Computed values

CaGdPTe (space group R3m, #160) | hybrid DFT (HSE06) | electron effective mass m*: 0.31 mₑ
Cs2BaF4 (space group I4/mmm) | r2SCAN+D4 | electron effective mass m*: 0.50 mₑ
lithium hexafluorogermanate (space group R3, #146) | DFT-PBEsol | electron effective mass m*: 0.89 mₑ
AgGaTeS (space group I2_12_12_1, #24) | DFT (r2SCAN) | electron effective mass m*: 0.13 mₑ
gallium aluminum arsenide Ga4AlAs5 (space group I-4, #82), biaxially strained by +0.5% in the (001) plane | DFT-PBEsol | electron effective mass m*: 0.04 mₑ
C2H6O6 (space group P21/c), at 3 GPa | r2SCAN+D3(BJ) | electron effective mass m*: 3.95 mₑ
barium tin telluride Ba2SnTe3 (space group C2/c, #15) | AM05 | electron effective mass m*: 0.29 mₑ
C6H12O6Re2S2 (space group P-1) | DFT (LDA) (remark: doubtful) | electron effective mass m*: 4.65 mₑ
zirconium tin nitride Zr5SnN8 (space group F-43m, #216) | GLLB-SC | electron effective mass m*: 0.54 mₑ
Na2ScBiSe2S2 (space group P2/m, #10), biaxially strained by +0.5% in the (001) plane | LAK (remark: doubtful) | electron effective mass m*: 0.85 mₑ
cadmium metaborate (space group I4/m, #87) | PBEsol+D3(BJ) | electron effective mass m*: 0.60 mₑ
C7H5P (space group Pc) | r2SCAN+D3(BJ) | electron effective mass m*: 2.16 mₑ
rubidium zinc mercury fluoride Rb2ZnHgF6 (space group Fm-3m, #225) | rMS-RPBEl | electron effective mass m*: 0.44 mₑ
SrCaTeO5 (space group Cm) | DFT-PBEsol | electron effective mass m*: 0.60 mₑ
Li2Ba7Sn2P12O40 (space group P-1) | DFT (r2SCAN) | electron effective mass m*: 2.70 mₑ
Cu4Sc4Se7S (space group Imm2, #44) | WC | electron effective mass m*: 1.24 mₑ